DFT results

compound  space group  functional  Fermi-level density of states [per eV per atom]
Sr3InO  C2/m  r2SCAN+rVV10  0.32